{"formula": "CrTi2", "sg": "I4/mmm", "xc": "r2SCAN meta-GGA", "average Bader charge of Ti [e]": 0.49, "average Bader charge of Cr [e]": -0.98}
{"formula": "BeZnSi2N4", "sg": "I-4", "xc": "r2SCAN meta-GGA", "average Bader charge of Zn [e]": 1.11, "average Bader charge of Be [e]": 1.73, "average Bader charge of Si [e]": 3.16, "average Bader charge of N [e]": -2.29}
{"formula": "AuI", "sg": "P42/ncm", "xc": "r2SCAN+rVV10", "average Bader charge of Au [e]": 0.04, "average Bader charge of I [e]": -0.04}
{"formula": "Pt3Pd6Ca2Sr", "sg": "R-3m", "xc": "r2SCAN meta-GGA", "average Bader charge of Sr [e]": 1.43, "average Bader charge of Ca [e]": 1.40, "average Bader charge of Pd [e]": -0.39, "average Bader charge of Pt [e]": -0.63}